{"formula": "BiSe2", "sg": "C2/m", "case": "(001) surface, ending in Se over Bi, from the bulk band edges", "xc": "r2SCAN+rVV10", "ionisation energy [eV]": 4.96}